Computed values

* Au2SbAsTe2 (space group P21/c): r2SCAN meta-GGA calculated bandgap 0.54 eV
* Gd8W7Mo5O48 (space group P1): HSE06 hybrid DFT calculated bandgap 5.73 eV
* MgGaAlO4 (space group Imma): HSE06 hybrid DFT calculated bandgap 5.29 eV
* HfTiAlB6 (space group P-6m2): r2SCAN+rVV10 calculated bandgap 0.00 eV
* calcium-ferrite-type CaCo2O4: DD-r2SCANH calculated bandgap 3.26 eV
* Li16Cu5Al11 (space group I-43m): r2SCAN meta-GGA calculated bandgap 0.00 eV
* Li6MgU2O7N2 (space group C2/m): HSE06 hybrid DFT calculated bandgap 2.98 eV
* Sn5Ge (space group Ccce): HSE06 hybrid DFT calculated bandgap 0.55 eV
* PbU2O2 (space group I4/mmm): r2SCAN meta-GGA calculated bandgap 0.00 eV
* Cu6Sn4Si6P12S (space group I-43m): HSE06 hybrid DFT calculated bandgap 1.21 eV
* Ba3Lu2In2O9 (space group R3): HSE06 hybrid DFT calculated bandgap 4.12 eV
* yttrium(III) telluride (space group Immm): r2SCANh calculated bandgap 1.43 eV
* Cd3BeSe4 (space group P-43m): HSE06 hybrid DFT calculated bandgap 2.12 eV
* (C2H6)(CH4)(HCl)2(PBrF2) (space group P1): DD-r2SCANH with spin-orbit coupling calculated bandgap 8.75 eV
* Li2Ra2(SO4)3 (space group P213): HSE06 hybrid DFT calculated bandgap 7.30 eV
* 4H-zinc sulfide (space group P63mc): HSE06 hybrid DFT calculated bandgap 3.32 eV; vs observed: band gap 3.85 eV (4H)